{"formula": "bare GaN(10-10)", "case": "F atom (bonded to Si; one of 2 alike) of intact adsorbed SiF4, coverage 1.01 per nm²", "xc": "r2SCAN+rVV10", "remark": "partly dissociated, with a bond stretched by over 18%", "r(F-Si) [Å]": 1.57, "vertical offset Δz from the highest non-H atom of the pre-adsorption surface [Å]": 2.5}
{"formula": "diamond cubic Si", "case": "complex formed by sulfur at a substitutional site and a fluorine interstitial defect (S_{Si}–F_{i}), charge 0, C1 but nearly Cs symmetry", "xc": "DFT (r2SCAN)", "d(F–Si) at the defect (64-atom host supercell, 1 k-point) [Å]": 1.628, "⟨d(S–Si)⟩ (defect S, 3 neighbors, 64-site cell, 1 k-point) [Å]": 2.309, "total spin moment m_spin [μ_B]": 1}